PBEsol+DMFT run on Ti5TaAl2C4 [P-3m1] finished: maximum PM-phase persistent d-shell moment = 0.089 μB, largest instantaneous d-shell magnetic moment = 1.542 μB, effective mass enhancement = 1.088